According to r2SCAN, CoPd3 [No. 139] has a cobalt 3d occupation number per atom of 7.5, a Co 3d-band center vs. EF (occupied states) of -2.89 eV, a palladium 4d occupation number per atom of 9.3 and a Pd 4d-band center vs. EF (occupied states) of -2.83 eV.

At the r2SCAN+rVV10 level, CsLaPo2 [R-3m] shows a cesium 5p occupation number per atom of 6.0, an occupied Cs 5p band centre relative to the VBM of -8.59 eV, a lanthanum 5d occupation number per atom of 1.8, an occupied La 5d band centre relative to the VBM of -1.66 eV, a lanthanum 4f occupation number per atom of 0.2 and an occupied La 4f band centre relative to the VBM of -0.68 eV.

According to r2SCAN+rVV10, AgScSnTe3 [P21/m] has a silver 4d occupation number per atom of 9.9, an occupied Ag 4d band centre relative to the VBM of -4.64 eV, a scandium 3d occupation number per atom of 1.7, an occupied Sc 3d band centre relative to the VBM of -2.30 eV, a tin 5s occupation number per atom of 1.9 and an occupied Sn 5s band centre relative to the VBM of -6.25 eV.

At the r2SCAN level, ordered Nb3In0.5Ga0.5 [No. 148] shows a niobium 4d occupation number per atom of 4.3, a Nb 4d-band center vs. EF (occupied states) of -1.82 eV, an indium 5s occupation number per atom of 1.0, an In 5s-band center vs. EF (occupied states) of -6.61 eV, an indium 5p occupation number per atom of 2.3 and an In 5p-band center vs. EF (occupied states) of -2.67 eV.

At the r2SCAN level, MgIr2O6 [No. 136] shows an iridium 5d occupation number per atom of 6.4, an Ir 5d-band center vs. EF (occupied states) of -4.15 eV, an oxygen 2p occupation number per atom of 4.9 and an O 2p-band center vs. EF (occupied states) of -4.20 eV.

According to r2SCAN+rVV10, KAgHg2Cl6 [No. 15] has a chlorine 3p occupation number per atom of 5.6 and an occupied Cl 3p band centre relative to the VBM of -2.55 eV.

At the r2SCAN level, Sr3MgGa2 [P4/mmm] shows a gallium 4s occupation number per atom of 1.7, a Ga 4s-band center vs. EF (occupied states) of -5.71 eV, a gallium 4p occupation number per atom of 2.8 and a Ga 4p-band center vs. EF (occupied states) of -1.13 eV.

According to r2SCAN+rVV10, Sr8Bi3AsI4 [No. 166] has a bismuth 6s occupation number per atom of 1.8, an occupied Bi 6s band centre relative to the VBM of -9.45 eV, a bismuth 6p occupation number per atom of 5.0, an occupied Bi 6p band centre relative to the VBM of -0.80 eV, an arsenic 4s occupation number per atom of 1.8 and an occupied As 4s band centre relative to the VBM of -9.19 eV.

According to r2SCAN, Cr2GeC MAX phase has a carbon 2p occupation number per atom of 3.3 and a C 2p-band center vs. EF (occupied states) of -4.61 eV.

At the r2SCAN level, BaAg2CrS4 [No. 121] shows a sulfur 3p occupation number per atom of 4.9 and an occupied S 3p band centre relative to the VBM of -3.39 eV.

According to r2SCAN, Sc2Mg3Al3 [No. 187] has a scandium 3d occupation number per atom of 2.2, a Sc 3d-band center vs. EF (occupied states) of -1.45 eV, an aluminum 3p occupation number per atom of 2.7 and an Al 3p-band center vs. EF (occupied states) of -2.79 eV.

According to r2SCAN, La5Sn3Se [P63/mcm] has a tin 5p occupation number per atom of 3.0, a Sn 5p-band center vs. EF (occupied states) of -1.47 eV, a selenium 4p occupation number per atom of 4.4 and a Se 4p-band center vs. EF (occupied states) of -4.03 eV.

At the r2SCAN level, YAuOS [No. 17] shows a sulfur 3p occupation number per atom of 4.7 and an occupied S 3p band centre relative to the VBM of -2.72 eV.

At the r2SCAN+U level, Sr3AcMn2O8 [Amm2] shows an oxygen 2p occupation number per atom of 5.1 and an O 2p-band center vs. EF (occupied states) of -3.44 eV.

According to r2SCAN, Zr4PtAl [No. 97] has a zirconium 4d occupation number per atom of 3.1, a Zr 4d-band center vs. EF (occupied states) of -1.41 eV, a platinum 5d occupation number per atom of 8.9, a Pt 5d-band center vs. EF (occupied states) of -4.24 eV, an aluminum 3p occupation number per atom of 2.4 and an Al 3p-band center vs. EF (occupied states) of -2.34 eV.

According to r2SCAN, Y5PtIn4 [No. 123] has an indium 5p occupation number per atom of 2.3 and an In 5p-band center vs. EF (occupied states) of -2.21 eV.